Calculated properties

Cu₆Ag₂RhNi₃ (space group I4mm) by DFT-PBEsol => total magnetic moment per atom 0.09 μ_B/atom
RhNiCoPdO₆ (space group R3) by vdW-DF2 => total magnetic moment per atom 0.20 μ_B/atom
NdSF (space group P4/nmm), (100) surface, 9.7 Å film by DFT-PBEsol => total magnetic moment per atom 1.00 μ_B/atom
PdCo₂Ni (space group P3m1) by DFT-PBEsol => total magnetic moment per atom 1.09 μ_B/atom
BeMnSe₂ (space group P4̄m2) by PBEsol+SOC => total magnetic moment per atom 1.25 μ_B/atom
V7Fe6 (space group R-3m), (10-11) surface, 11.9 Å film by DFT-PBEsol (remark: doubtful) => total magnetic moment per atom 0.35 μ_B/atom
(010)-oriented V₂Co₂O₇ surface (space group C2/m), 8.5 Å thick layer by DFT-PBEsol => total magnetic moment per atom 0.55 μ_B/atom
Rh₃Np (space group R3̄m) by SOGGA (remark: doubtful: the cell isn't fully relaxed) => total magnetic moment per atom 0.00 μ_B/atom
(100)-oriented Co₂RhIr surface (space group I4̄m2), 7.2 Å thick layer by HSEsol => total magnetic moment per atom 1.56 μ_B/atom
Cu₃AgRh₂ (space group P4/mmm) by DFT-r2SCAN => total magnetic moment per atom 0.30 μ_B/atom
Ru2AgNi3 (space group Pm) by DFT-r2SCAN => total magnetic moment per atom 0.87 μ_B/atom
(100)-oriented Al₃Mn surface (space group P4₂/mnm), 12.4 Å thick layer by DFT-PBEsol => total magnetic moment per atom 0.22 μ_B/atom
CeCoSb2 (space group P4/nmm) by GAM => total magnetic moment per atom 0.44 μ_B/atom
TiHfU₂Cs₂Te₁₀ (space group P2/m) by DFT (LDA) => total magnetic moment per atom 0.22 μ_B/atom
(010)-oriented Ni₂Co₃Ru₂ surface (space group Cm), 7.1 Å thick layer by DFT-r2SCAN => total magnetic moment per atom 1.53 μ_B/atom
ZrNbFe2Co2 (space group Imm2) by BLYP (remark: doubtful) => total magnetic moment per atom 0.51 μ_B/atom
RbCrSe2 (space group R3m), (11-20) surface, 3.8 Å film by SCAN+rVV10 => total magnetic moment per atom 0.75 μ_B/atom
CoRh₂, film with its surfaces parallel to the (0001) planes, slab thickness ca. 13 Å, Miller indices {111} referred to the underlying cubic lattice by HSE12s => total magnetic moment per atom 1.72 μ_B/atom
(110)-oriented FeCo surface (space group Pm3̄m), 9.9 Å thick layer by LDA (VWN) => total magnetic moment per atom 2.20 μ_B/atom
NiBaO₂ (space group P3₁21) by DFT-PBEsol => total magnetic moment per atom 0.50 μ_B/atom
HfUCsTe₅ (space group Pmma) by DFT (LDA) => total magnetic moment per atom 0.22 μ_B/atom
PtNi₂F₈, film with its surfaces parallel to the (001) planes, ca. 8 Å thick, in the ordered crystal's own setting, outermost F sites occupied by H by DFT-HSE06 => total magnetic moment per atom 0.36 μ_B/atom
Pt₅Cr, film with its surfaces parallel to the (010) planes, thickness ≈ 12 Å, Ir substituted for the outermost Pt by DFT-PBEsol => total magnetic moment per atom 0.24 μ_B/atom
AlCu₃Ti₂ (space group Cmmm) by DFT-PBEsol => total magnetic moment per atom 0.22 μ_B/atom